Formula, Symmetry, Case, Method, Remark, Result
trigonal MnWS₂Se₂, "P-3m1, No. 164", -, PET-OMat-S (machine-learned potential), doubtful: it includes the strain energy of another functional's geometry, formation energy -0.4 eV/atom
tetragonal Ru₈Cu, "I4/mmm, No. 139", -, GFN1-xTB (tight binding), -, volume 14 Å³/atom
MgSc3Ru6Ni2, R3m, -, SOGGA11, -, volume 16 Å³/atom
tetragonal MnPd₅Bi, "P4/mmm, No. 123", magnetic ordering: UUD, GAM, -, largest spin moment on one atom 4.294 μB
orthorhombic MgIrSn₂, "Cmcm, No. 63", +3% [001] uniaxial strain, hybrid DFT (HSE06), -, density of states within about 0.2 eV of the Fermi level 0.210 states/eV per atom
tetragonal AmO₂, "I4₁/amd, No. 141", -, PBEsol+SOC, -, net magnetic moment 1.5 μB/atom
monoclinic Cu₂MnF₆, "C2/m, No. 12", -, PET-OMat-S (machine-learned potential), -, lowest optical phonon at the zone centre (negative if imaginary) -76.12 cm⁻¹
rock salt SnAs, -, -, MACE-MPA-0 (machine-learned potential), -, volume 24 Å³/atom
Pd8Sn2Bi, C2/m, -, HISS, -, volume 17 Å³/atom
rhombohedral AgInSeTe, "R3m, No. 160", +2.4% biaxial (0001) strain at constant perpendicular cell length, LAK, -, density of states within about 0.2 eV of the Fermi level 0.248 states/eV per atom
Ag2InBiI6, R3, -, DFT (r2SCAN), -, hole mass (harmonic mean over directions) 0.444 m_e; shear modulus (Hill average) 4.13 GPa; Young's modulus (Hill average) 11.15 GPa; elastic constant C11 25.74 GPa; elastic constant C12 13.83 GPa
Mn3FeCo2Ni6, Pmm2, -2% biaxial strain in the (001) plane, hybrid DFT (HSE06), -, theoretical band gap 0.0 eV
cubic Be₄FeSi, "F-43m, No. 216", -, AM05, -, theoretical band gap 0.8 eV
rhombohedral Mg₂YAsO₆, "R3, No. 146", "R3 configuration, 54% heteroatomic pairs", DFT (PBEsol), -, volume 11 Å³/atom
trigonal Zr₂SnS₆, "P-3m1, No. 164", -, B3LYP, -, theoretical band gap 2.1 eV
hexagonal Ti₃Sn, -, +0.75% [0001] uniaxial strain, PET-MAD-S 1.6 (machine-learned potential), -, volume 18 Å³/atom